With RPBE, we obtain for one Mn adatom at the triangular-microfaceted B step of the Pt(111) surface an adatom energy at the step bottom relative to the terrace of -0.590 eV.

Calculations on the aqueous [Ag(C₃H₄N₂)₂]⁺ ion (linear, singlet, ligand bound by 2 ring N, protonated at ring N ×2; ligand, in any protonation state: pyrazole) with ωB97M-V/SMD//B3LYP-D4 with no outer waters yield an ε_HOMO of -9.697 eV, a lowest unoccupied molecular orbital (LUMO) energy (state may be diffuse) of 0.833 eV, a ΔG_solv (implicit solvent) of -210.2 kJ mol⁻¹ and an electric dipole moment with respect to the center of mass of 1.39 D.

Calculations on initially bare NiAl(110), after adsorbing 26.0 O per nm² (0.92 nm² cell) with r2SCAN+rVV10 (remark: a rebuilt layer, which a real surface needn't reach; this method missed its lab check on level shifts) yield a vacuum level relative to the Fermi level of 6.01 eV and a shift in work function (ΔΦ) caused by the surface modification of 1.14 eV.

Calculations on an O atom (bonded to 1 B at 1.36 Å and 1 Si at 1.67 Å with an angle of 136°; bonded to the added B; 0.3 Å into the Si from the Si/SiO2 interface at the channel's upper face) at a Si dangling bond (backed by two Si and one O) with B in place of the Si (charge 0; 1.0 Å into the Si from the Si/SiO2 interface at the channel's upper face) in a stack of HfO2/SiO2 on Si(001) with r2SCAN ΔSCF on HSE06 geometries (remark: atoms' shifts narrowly missed their lab check; one small model of the interface; includes this model's interface dipole) yield an O 1s core-electron binding energy (CEBE) minus its mean inside the amorphous SiO₂ on the channel's top face without the defect of -0.62 eV.